Computed values

| Formula | Case | Theory | Remark | Core-level Ru 3d5/2 binding energy (from the Fermi level, calibrated to one measured line) [eV] | Core-level Ru 3d5/2 binding-energy shift (relative to the substrate's own line) [eV] | Initial-state part of the Ru 3d5/2 shift (relative to the substrate's own line) [eV] | Final-state (screening) part of the Ru 3d5/2 shift (relative to the substrate's own line) [eV] |
|---|---|---|---|---|---|---|---|
| bare Ru(0001) slab | surface Ru atom (bonded to 9 Ru, and to Cl of the adsorbate; level with the adsorbate-free surface's top heavy atom; one of 2 alike) beside the adsorbed product of the step BCl3 → BCl2* + Cl*, θ = 0.99 nm⁻² | r²SCAN ΔSCF on r²SCAN+rVV10 geometries | its lab check passed, but had no case like this; the product may have lower forms | 279.75 | -0.25 | -0.20 | -0.05 |